First-principles data

Compound; Space group; Case; Method; Remark; Result
uncovered (0001) face of rhenium; -; "Si atom (in C3H9Si; bonded to 3 C, and to 3 Re of the surface) of the adsorbed product of the step SiMe3(NMe2) → SiMe3* + NMe2*, coverage 0.95 per nm²"; r²SCAN on r²SCAN+rVV10 geometries; the product may have lower forms; "Bader charge of Si (ground state) 1.92 e; Bader charge of Si (with the core hole, counting its charge) 0.99 e; adsorbate's gain of Bader electrons with the core hole (which overstates the charge transfer) 0.97"
4H-SiC; P6_3mc, hexagonal; Ir in an interstitial position (Ir(i)), 4H polytype, charge +1, atom: Si with 3 C at 1.81 to 2.00 Å and 1 Ir at 2.18 Å, 2.2 Å from the defect; DFT (r2SCAN); -; "Bader charge of Si (ground state) 2.59 e; change in the Bader charge of Si (from the perfect crystal) -0.15 e"
am-Al2O3 with a surface F concentration of 7.2 at./nm²; -; Si atom (bonded to 2 N and 2 C) of intact adsorbed SiMe2(NMe2)2, coverage 0.90 per nm²; r²SCAN on r²SCAN+rVV10 geometries; "one small patch, and a learned potential made the glass; the surface is metastable, as it has a lower form"; "Bader charge of Si (ground state) 2.89 e; Bader charge of Si (with the core hole, counting its charge) 2.26 e; adsorbate's gain of Bader electrons with the core hole (which overstates the charge transfer) 0.09"
OH-terminated Si(111) (one OH per surface Si atom); -; "surface Si atom (bonded to 3 Si, and to O of the adsorbate; 2.4 Å below the adsorbate-free surface's top heavy atom) beside reacted MoO2Cl2 (split into Cl2MoO (on O) and O (on Si)), coverage 0.87 per nm²"; r²SCAN on r²SCAN+rVV10 geometries; "an idealized termination; other products may be lower"; "Bader charge of Si (ground state) 0.61 e; Bader charge of Si (with the core hole, counting its charge) -0.51 e"
β-Si3N4(0001) surface with 6.0 NH2 and 6.0 NH groups per nm²; -; "Si atom (in C4H12N2Si; bonded to H and 2 N, and to N of the surface) of the adsorbed product of the step N-SiH(NMe2)2* + H → N-SiH(NMe2)(NMeCH2)* + H2 (earlier: SiH(NMe2)3 binds at N-H and loses NMe2 as HNMe2), coverage 0.67 per nm²"; r²SCAN on r²SCAN+rVV10 geometries; the product may have lower forms; "Bader charge of Si (ground state) 2.98 e; Bader charge of Si (with the core hole, counting its charge) 2.76 e; adsorbate's gain of Bader electrons with the core hole (which overstates the charge transfer) 0.31"
bare NiSi(010), in the setting Pnma, whose b is the shortest axis; -; "surface Si atom (bonded to 4 Ni and Si, and to Cl of the adsorbate; level with the adsorbate-free surface's top heavy atom) beside intact adsorbed GaCl3, coverage 0.89 per nm²"; r²SCAN on r²SCAN+rVV10 geometries; "the thin slab distorts; the surface is metastable, as it has a lower form; partly dissociated, with a bond stretched by over 18%; at best metastable, as a reacted form is lower"; "Bader charge of Si (ground state) 0.72 e; Bader charge of Si (with the core hole, counting its charge) -0.05 e"
VN; P-6m2, hexagonal; interstitial Si (Si(i)) diffusion; DFT (r2SCAN); -; "Bader charge of Si (in the lowest state) 1.82 e; magnetic moment of Si (in the lowest state) 0 μB; relaxation volume (in the lowest state) 15.0 Å³; shortest Si-N distance (in the lowest state) 1.69 Å"
amorphous HfO2 with a surface OH density of 6.7 nm⁻²; -; "Si atom (in CH3Cl2Si; bonded to C and 2 Cl, and to O of the surface) of reacted SiMeCl3 (split into CH3Cl2Si (on O) and Cl (on Hf)), coverage 0.84 per nm²"; r²SCAN on r²SCAN+rVV10 geometries; "one small patch, and a learned potential made the glass; other products may be lower"; "Bader charge of Si (ground state) 2.94 e; Bader charge of Si (with the core hole, counting its charge) 2.44 e; adsorbate's gain of Bader electrons with the core hole (which overstates the charge transfer) 0.28"